crystal  space group  theory  volume [Å³ per atom]
NiMgO2  P4/m  HSE06  9
In3CsBr6  Pnnm  r²SCAN+rVV10  36
Pd5Y2Si2  P4/mmm  r2SCAN  17
RhSc6NaI12  R-3  r²SCAN+rVV10  33